Computed values

PBEsol predicts that a (11-20)-oriented surface of TiIr2RhAl4 in R-3m (4.3 Å thick layer) (remark: not the ground state) has a work function of 4.6 eV. r2SCAN+D3(BJ) gives a (001)-oriented surface of LaPdGe2 in Cmcm (8.8 Å thick layer) a work function of 3.8 eV.